Calculated properties

SiGe (space group F-43m) doped with V to 1.5×10²¹ cm⁻³ (6.25% substitution of Si) (chemically ordered alloy, periodic neutral impurities, r2SCAN lattice of the undoped host, spin-orbit coupling neglected) was studied in DFT-r2SCAN (remark: not checked against measurements), where its magnetic moment per dopant atom equals 2.45 μB, its spin magnetic moment at the V site equals 2.18 μB and its magnetic moment on the atoms neighboring V equals -0.11 μB.
a near-interface Si dangling bond with one Si–Si and two Si–O back bonds in a stack of SiO2 on Si0.75Ge0.25(110) coherently strained to Si (1.4 Å into the amorphous SiO2 from interface 1, total charge 0, reaction: Si-F + H2O → Si-OH + HF) was studied in RPBE (remark: one path at one site in one model; an end point may not be fully relaxed; not checked against measurements), where its FS energy vs. lone neutral passivated center and H2O(g) equals 0.79 eV.
Within r2SCAN+rVV10//rev-vdW-DF2, adsorbed H2 on θ-CuAl2(101) with mixed Al/Cu termination (remark: the same calculation in rev-vdW-DF2 missed its lab check) is found to have a binding energy to the surface (negative if bound) of -0.04 eV.
Within DFT-r2SCAN, a Ga dopant on a Si site (Ga_Si) in Mo3Si (Pm-3n, #223) (remark: not checked against measurements) is found to have a solution energy of Ga relative to bulk Ga and bulk Si of 0.52 eV.
Within HSE06 ΔSCF, an added F atom (bonded to 1 Al at 1.74 Å; 0.1 Å into the amorphous Al2O3 from the interface) at an As dangling bond (backed by one Al, one Ga and one In) with added F (charge -1; spin moment 1 μB; 0.3 Å into the In0.5Ga0.5As from the interface) in a stack of Al2O3/In0.5Ga0.5As(001) stack (As-terminated substrate) (remark: atoms' shifts narrowly missed their lab check; one small model of the interface; the alloy is an ordered stand-in; the mean of any spin-split line; the passivant doesn't stay bonded at the defect; the defect has rebonded away from its first site) is found to have a F 1s core-level energy below the In0.5Ga0.5As valence band maximum, with one-point calibration to experiment of 683.80 eV.
The Si-O pair (Si_Al–O_i) in corundum (Al2O3) (charge 0, spin 1/2, about C1 symmetry, nucleus: Al with 6 O at 1.83 to 2.06 Å, 2.31 Å from the atom with the most spin) was studied in DFT-HSE06 (remark: this charge is never the stable one; the isotropic part lacks core polarization), where its smallest-magnitude principal component of A(²⁷Al) equals -18.4 MHz, its intermediate-magnitude principal value of the ²⁷Al hyperfine tensor equals -20.9 MHz and its ²⁷Al principal hyperfine constant Aii (largest in magnitude) equals -21.1 MHz.
A S dopant on an O site (S_O) in monoclinic Ga2O3 (O site surrounded by 3 Ga atoms averaging 1.91 Å away, m_tot(q = +2) = 0 μB, m_tot(q = +1) = 1 μB) was studied in DFT-HSE06 (remark: a lower electronic state was found; one charge is never the lowest (negative U); one vibration describes it poorly; such values missed their lab check), where its Huang–Rhys S of the final charge state +2 after a vertical transition at the geometry of charge state +1 equals 42, its effective phonon energy at charge +2, +2/+1 configuration coordinate equals 63 meV and its effective phonon energy at charge +1, +2/+1 configuration coordinate equals 32 meV.
An In atom (neighbours O at 2.06, 2.11, 2.20, 2.28 and 2.60 Å; nearest metal In at 3.23 Å; 2.1 Å from the defect) at an O vacancy holding one H (charge 0; as H on metal; the missing O was bonded to 2 In and 2 Zn; nearest metals Zn at 2.0 Å, In at 2.1 Å, In at 2.1 Å, Zn at 3.2 Å and Zn at 3.5 Å) in amorphous 5:1:3 indium-gallium-zinc oxide was studied in LAK on r2SCAN geometries (remark: a learned potential made the glass; it may ionize in a larger cell; this form is never the stable one in HSE06), where its s-orbital spin population in the atom's PAW sphere equals 0.037 electrons, its p contribution to the atom's net spin in its projector augmented-wave (PAW) sphere equals 0.027 electrons and its on-site d spin population (PAW sphere) equals 0.007 electrons.
The band of the O-H stretch of weakly hydrogen-bonded OH bonded to Si (the higher in wavenumber of 2 such; 2 modes per cell) at the reacting site after the step O-H* + HfCp2Me2 → O-Hf(C5H5)2Me* + CH4 on (101)-oriented alpha-cristobalite SiO2 with 4.9 Q3 Si-OH surface sites per nm² (cell area 1.6 nm²) was studied in DFT-PBEsol (remark: not checked against measurements; the product may have lower forms), where its IR intensity per cell with the field normal to the surface equals 58 km/mol.
Within DFT-HSE06, B on C's site next to O on C's site in C (Fd-3m) (charge 0, spin 1/2, about Cs symmetry, nucleus: B with 3 C at 1.56 to 1.58 Å and 1 O at 1.58 Å, part of the defect, 2.81 Å from the atom with the most spin) (remark: in a test radical the isotropic part was over 25% off the all-electron value) is found to have a ¹¹B Fermi contact term A_iso of 0.22 MHz and a ¹¹B anisotropic hyperfine constant b (A∥ = a + 2b) of 1.19 MHz.
Within HSE06-D3(BJ)//r2SCAN+rVV10, a neutral Se atom on Ge's site in chlorine-covered germanium (110) surface (1.36 nm² surface cell) (remark: r2SCAN+rVV10 missed its lab check; includes a rearrangement of the surface; includes the strain of a crowded layer) is found to have a total-energy difference E_3rd layer − E_6th layer of -0.28 eV.
Ga substituting for As near the pseudomorphic In0.5Ga0.5As/InP(001) interface (In0.5Ga0.5As side of interface 1, d = 3.8 Å, NN = 2 Ga + 2 In) was studied in DFT-HSE06 (remark: one site in one model; this method missed its lab check), where its vertical trap level above EV of In0.5Ga0.5As, charge state 0 → -1 equals 0.71 eV, its Franck-Condon relaxation energy in charge state -1 after the vertical transition from 0 equals 0.28 eV, its vertical trap level above EV of In0.5Ga0.5As, charge state -1 → 0 equals 0.22 eV, its Franck-Condon relaxation energy in charge state 0 after the vertical transition from -1 equals 0.22 eV and its 1D configuration coordinate offset ΔQ, charge states 0/-1 equals 4.8 amu^½ Å.